DFT results

Task: estimate the rev-vdW-DF2 result for the reaction Ru(CH2CHCH2)2(cod)(g) + 3 CH3CH2OH(g) → Ru(s) + 14/3 CH3CHCH2(g) + 3 CH3CHO(g) (cod: 1,5-cyclooctadiene) (remark: this method missed its lab check, putting depositions too far uphill).
Answer: ΔE_rxn (electronic) 1.26 eV, reaction free energy at 200 °C with each gas at 1 bar -2.97 eV, reaction free energy at 300 °C with each gas at 1 bar -3.75 eV and reaction free energy at 400 °C with each gas at 1 bar -4.52 eV

Q: What does ωB97X-D3(BJ) give for gaseous Mo(CO)5(CNMe)⁺ (doublet, cation of: pentacarbonyl(methyl isocyanide)molybdenum)?
A: The zero point energy (ZPE) is 2.414 eV.

Q: What does r2SCAN with HSE06 band edges give for silicon-site titanium in β-trisilicon tetranitride (remark: less sure for a partly filled d or f shell; the host's gap may be too narrow; this method missed its lab check)?
A: The transition level ε(0/−) measured from the VBM is 3.90 eV and the transition level ε(0/−) measured down from the CBM is 1.86 eV.

Q: What does B2GP-PLYP-D3(BJ)//ωB97X-D3(BJ) give for the gas-phase dissociative ionization e⁻ + NbI5 → NbI4⁺ + I + 2 e⁻ (remark: not checked against measurements)?
A: The thermochemical threshold E_th(0 K) is 8.50 eV.

Q: What does PBE0-D3(BJ) give for the gas-phase reaction Al(iPr-amd)I2 → Al(CH3CH(CH3)NC(CH3)NCHCH3)I2 + CH3 (iPr-amd: N,N'-diisopropylacetamidinate) (remark: not checked against measurements)?
A: The reaction enthalpy Δ_rH at T = 298 K is 313.3 kJ mol⁻¹ and the Δ_rS(298 K, 1 bar) is 191 J/(mol K).

Task: estimate the r2SCAN+rVV10 result for HexSH adsorbed on bare Cu2O(111) (coverage 0.81 per nm², intact).
Answer: shortest C(adsorbate)-Cu(surface) bond length 2.35 Å, shortest S(adsorbate)-Cu(surface) bond length 2.16 Å, shortest H(adsorbate)-Cu(surface) bond length 1.84 Å, min. d(H···O), H-bond with the adsorbed molecule's S-H as the donor 2.23 Å, largest adsorption-induced change in C-H bond length 0.032 Å and largest adsorption-induced change in S-C bond length 0.018 Å

Q: What does DFT-HSE06 give for titanium-site tin in anatase titania in No. 141 (in its lowest form at each charge) (remark: the supercell may bias an open shell's anisotropy; not checked against measurements)?
A: The lowest eigenvalue of the elastic dipole tensor in charge state +1, with the Fermi level at the VBM (positive for lattice expansion) is 8.3 eV, the intermediate principal double-force moment of the defect (elastic dipole, positive = expansive), charge +1, Fermi level at the top of the valence band is 10.7 eV and the largest eigenvalue of the defect force-dipole tensor at charge +1, with the Fermi level at the valence band edge (positive when the defect expands the lattice) is 14.2 eV.

Task: estimate the r2SCAN-D4/SMD//B3LYP-D4 result for the aqueous cleavage of the Si-N bond of Si(OH)3-NHCH3 (a cluster model of SiCN) by OH⁻ (3 further explicit waters, etchant at 1 mol/L, associative path) (remark: this method missed its lab check; in ωB97M-V/SMD it lies below a neighboring minimum, so is no barrier from that side).
Answer: free energy of the H-transfer transition state TS3 relative to the isolated reactants at 25 °C -11.0 kJ mol⁻¹

Task: estimate the RPBE//rev-vdW-DF2 result for decomposition of chemisorbed OH into hydrogen and oxygen adatoms on Rh(111) pre-covered with 9.9 oxygen atoms per nm² (1.01 nm² cell) (remark: the layer rearranges into a higher form than its reference, and a lower one may exist; the search may have missed a lower arrangement of the layer; the products may have a lower form, or attract).
Answer: E_TS − E(separately adsorbed products) 0.64 eV

Q: What does transition-state theory on rev-vdW-DF2//r2SCAN+rVV10 give for the reaction Ru(EtCp)2 → C14H17Ru* + H* (by C-H scission; Ru(EtCp)2 = bis(ethylcyclopentadienyl)ruthenium) at a full inhibitor layer of (dimethylamino)trimethylsilane (bound by SiMe3(NMe2) → SiC5H14N* + ½ H2; 2.0 per nm²), less one molecule per cell, on Mo(110) (clean surface) (1.54 nm² cell, gas at 10 Pa) (remark: not checked against measurements; an unconfirmed saddle; assumes that the H is carried off; with estimated vibrations)?
A: The log10(net TOF / s⁻¹) at 150 °C, without competing reactions is 4.2, the log10(net TOF / s⁻¹) at 250 °C, without competing reactions is 4.1 and the log10(net TOF / s⁻¹) at 350 °C, without competing reactions is 4.1.

Task: estimate the r2SCAN ΔSCF on r2SCAN+rVV10 geometries result for a C atom (in C4H10Ga; bonded to 3 H and C; C-C 1.53 Å) of reacted GaEt3 (split into C4H10Ga (on Al and O) and C2H5 (on Al)) on bare α-Al2O3(0001) (coverage 0.73 per nm²) (remark: not checked against measurements; other products may be lower).
Answer: ΔE_B(C 1s) relative to C bound to 3 H and C in the free Ga(C2H5)3 molecule 0.64 eV, initial-state part of the C 1s shift (relative to C bonded to 3 H and C in gaseous GaEt3) 1.75 eV and final-state (screening) part of the C 1s shift (relative to C bonded to 3 H and C in gaseous GaEt3) -1.11 eV

Q: What does PBE0-D3(BJ)//ωB97X-D3(BJ) give for the gas-phase dissociative ionization e⁻ + ReO3(OMe) → ReO3 + OCH3⁺ (rearranged) + 2 e⁻ (remark: not checked against measurements)?
A: The thermochemical threshold E_th(0 K) is 11.47 eV.

Measurements on IrSi (Pnma) find a formation enthalpy of -133.89 kJ/mol.
Task: estimate the r2SCAN+rVV10//rev-vdW-DF2 in VASP result for MnP-type IrSi in Pnma.
Answer: formation energy from the elements -0.72 eV per atom

Q: What does DFT-HSE06 give for a C dangling bond (backed by three C, a C on a Si site of the top layer) with added Cl near the interface of SiO2 on the polar faces of 4H-SiC (model 4) (1.1 Å into the 4H-SiC from interface 1, the Si face, (0001), of 4H-SiC against SiO2) (remark: one site in one model; shallow levels aren't counted; a lower structure may be missing)?
A: The stable net charge throughout the forbidden gap of the 4H polytype of SiC is 0.00 e.

Q: What does DD-r2SCAN give for a boron-site vacancy in cubic boron monoarsenide in No. 216 (net spin 2 μB at charge -1 and 1 μB at charge -2) (remark: the spin is unsure; from an extrapolated curve; such barriers missed their lab check, and real ones can be far lower)?
A: The classical electron trapping barrier from configuration-coordinate potential energy curves, defect charge -1 before capture is 1.35 eV.

Task: estimate the RPBE//rev-vdW-DF2 result for the surface reaction Mo(NH3)I(ads) → Mo(NH2)I(ads) + H(ads) on the Mo/N-terminated (001) plane of β-Mo2N.
Answer: activation energy (E_a) relative to the adsorbed reactant state 0.96 eV

Q: What does r2SCAN+rVV10 give for one N atom on free-standing monolayer h-BN with a single N vacancy (the relaxed defect's two sides differ, and one is called the upper) (remark: barely checked against measurements)?
A: The adsorption energy E_ads at the most favourable site (referenced to the free atom, positive means bound) is 12.73 eV, the energy relative to ½ N2 (at its deepest site) is -7.96 eV and the energy relative to an adatom on the pristine sheet (at its deepest site) is -12.55 eV.

Task: estimate the a collision-limit estimate on r2SCAN-D4//PBE0-D3(BJ) result for the gas-phase reaction GaH2(NEt2) → GaH(NEt2) + H (remark: not checked against measurements).
Answer: log10 k_∞ (s⁻¹), upper bound, 200 °C -19.4, log10 k_∞ (s⁻¹), upper bound, 300 °C -13.1 and log10 k_∞ (s⁻¹), upper bound, 400 °C -8.6

Task: estimate the r2SCAN+rVV10 result for P42/nmc tetragonal Hf0.5Zr0.5O2, Mn on 9.38% of cation sites, compensating O vacancies on 4.69% of O sites (stress-free, one quasi-random Zr15Hf14Mn3O61 cell) (remark: this method missed its lab check; the tetragonal cell is distorted, and is tetragonal only on average; an electronic state is unsure).
Answer: energy relative to the polar orthorhombic Pca2_1 phase -28.0 meV per formula unit

Q: What does LAK on r2SCAN geometries give for an O atom (bonded to 1 In, 1 Ga and 2 Zn; 3.34 Å from the defect) at an O vacancy holding two H (charge +2; as one H on metal and a hydroxyl; the missing O was bonded to 1 In and 3 Zn; nearest metals Zn at 1.7 Å, Zn at 2.2 Å, Zn at 2.2 Å, In at 2.5 Å and Zn at 3.0 Å) in In-Ga-Zn oxide (amorphous, 2:1:3 metal atomic ratio) (remark: such values missed their lab check; a learned potential made the glass)?
A: The NQCC C_Q for ¹⁷O is 3.91 MHz.

Task: estimate the r2SCAN-D4/SMD//B3LYP-D4 result for the aqueous cleavage of the B-N bond of B(NH2)(OH)-NHB(NH2)2 (a cluster model of boron nitride) by F⁻ (3 further explicit waters, etchant at 1 mol/L, an alternative to the lowest path found, associative path) (remark: this method missed its lab check).
Answer: Gibbs free energy of activation ΔG‡ at 25 °C for the greatest climb from the reactants or any previously reached minimum 87.4 kJ mol⁻¹

Q: What does DFT-r2SCAN give for a hydroxyl's O at an O vacancy holding two H (charge +2) in amorphous In-Ga-Zn oxide (In:Ga:Zn = 1:1:2) (remark: such values missed their lab check; a learned potential made the glass; some sites include a lasting rearrangement of the glass)?
A: The mean absolute ¹⁷O NQCC (C_Q) of 5 oxygen sites is 5.21 MHz, the smallest absolute ¹⁷O quadrupole coupling constant C_Q among 5 sites is 3.98 MHz, the largest absolute ¹⁷O NQCC (C_Q) of 5 oxygen sites is 6.31 MHz and the 1σ dispersion in the magnitude of C_Q (e²qQ/h) for ¹⁷O over 5 sites is 0.87 MHz.

Q: What does DFT-r2SCAN give for LiNbO3 (LN) in No. 161 (LiNbO3-type structure, in tension along [2-1-10], other stresses relaxed)?
A: The volumetric strain at a tensile strain of 8.7% is 6.3 %, the volumetric strain at a tensile strain of 10% is 7.6 % and the volumetric strain at a tensile strain of 12.5% is 10.1 %.

Q: What does HSE06 (partly with r2SCAN force constants) + T-matrix and Boltzmann transport give for oxygen-site nitrogen in monoclinic zirconium oxide (threefold O site, charge -1, no free-carrier scattering, 1e20 defects/cm³, averaged over directions) (remark: the same calculation in r2SCAN missed its lab check on dopants that give free carriers; the defect's scattering is probably a little low; the host's anharmonic force constants fit less well than usual)?
A: The lattice thermal conductivity at 300 K with defect scattering from force-constant changes only is 10.8 W/m·K.

Q: What does HSE06-D3(BJ)//r2SCAN+rVV10 give for the reaction N-H* + N-GaMe2* → (N)2GaMe* + CH4 (later ligand exchange; following N-H* + GaMe3 → N-GaMe2* + CH4; the grafted Ga is bonded to one N and one NH2 of the surface) on NH2- and H-covered GaN(10-10), each outermost Ga bearing one NH2 and each outermost N one H (0.99 nm² cell) (remark: not checked against measurements)?
A: The energy of reaction to the separated products, best of the sites examined is 0.64 eV.

Task: estimate the DD-RSH-CAM result for fluorine-site phosphorus in rhombohedral yttrium oxide fluoride in No. 166.
Answer: r_min(P–O), charge state q = 0 1.77 Å, magnitude of the P displacement from its lattice site for defect charge 0 0.83 Å, r_min(P–Y), charge state q = -1 2.57 Å, magnitude of the P displacement from its lattice site for defect charge -1 0.14 Å, r_min(P–Y), charge state q = -2 2.50 Å and magnitude of the P displacement from its lattice site for defect charge -2 0.13 Å

Task: estimate the PBE0-D3(BJ)/SMD//B3LYP-D4 result for the cleavage of the Si–O bond of the borosilicate glass model cluster SiF3-OB(OH)3⁻ by aqueous HF (3 further explicit waters, etchant at 1 mol/L, associative path) (remark: this method missed its lab check).
Answer: Gibbs free energy of activation ΔG‡ at 25 °C for the greatest climb from the reactants or any previously reached minimum 28.1 kJ mol⁻¹ and log10 k (Eyring, per bond, k in s⁻¹, 25 °C, 1 M etchant) 7.9

Task: estimate the RPBE//rev-vdW-DF2 result for dissociation of adsorbed WO2Cl into WO2* and Cl* on Si-terminated t-WSi2(112) (tetragonal) (remark: the saddle has no imaginary mode on a rigid slab; the surface itself rearranges).
Answer: activation energy (E_a) relative to the adsorbed reactant state 0.43 eV

Task: estimate the HSE06 ΔSCF on r2SCAN geometries result for Zn on Si's site in zinc-blende SiGe in F-43m (an ordered alloy, charge -2, atom: Si with 4 Ge at 2.38 to 2.41 Å, 3.9 Å from the defect) (remark: such values missed their lab check; one k-point can split like atoms by about 0.3 eV; the frozen core may make Si's shifts 10 to 20% too large).
Answer: change in silicon 2p binding energy from its perfect-crystal value -0.60 eV

Task: estimate the binary-encounter-Bethe (BEB) theory on Hartree-Fock orbitals with an ωB97M-V threshold result for gaseous NHF2 (name: difluoroamine) (remark: not checked against measurements).
Answer: Maxwellian EII rate coefficient at kT_e = 2 eV 1.8e-17 m³/s, Maxwellian EII rate coefficient at kT_e = 3 eV 2.1e-16 m³/s, Maxwellian EII rate coefficient at kT_e = 5 eV 2.1e-15 m³/s and Maxwellian EII rate coefficient at kT_e = 10 eV 1.6e-14 m³/s

Q: What does DFT-r2SCAN give for a surface Pd vacancy on Pd/Si-terminated Pd2Si(10-10) (Fe2P structure) (ideal cut, lowest-energy termination) (remark: not checked against measurements; a lower path may exist; the crystal distorts easily, so it may depend on the cell)?
A: The magnitude of the imaginary phonon frequency at the diffusion saddle point, across [001] is 1.9 THz.

Task: estimate the r2SCAN+rVV10 result for one Ne atom in amorphous Si2N2O (at one cell's bottleneck, in a ring of 6 Si, 5 N and 1 O atoms, centred 1.92 Å from the nearest atom of the undisturbed glass, closest contact Ne to O 2.19 Å, at the transition state) (remark: a learned potential made the glass).
Answer: neon partial charge from Bader analysis -0.06 e, greatest distance moved by any atom of the glass 0.29 Å and glass strain energy 0.33 eV